A hafnium dopant on a silicon site in 3C-SiC (F-43m) (neutral) was studied in HSE06 (partly with r2SCAN force constants) + T-matrix and Boltzmann transport (remark: the same calculation in r2SCAN missed its lab check; from a small supercell, whose images affect the defect strongly), where its lattice thermal conductivity (LTC) with 1 × 10^17 defects/cm^3 at T = 300 K equals 534 W/mK, its phononic thermal conductivity at 300 K with 1 × 10¹⁸ defects per cubic centimeter equals 498 W/mK, its lattice thermal conductivity at 300 K for a defect concentration of 1 × 10¹⁹ cm⁻³ equals 380 W/mK and its lattice thermal conductivity at 300 K for a defect concentration of 1 × 10²⁰ cm⁻³ equals 173 W/mK.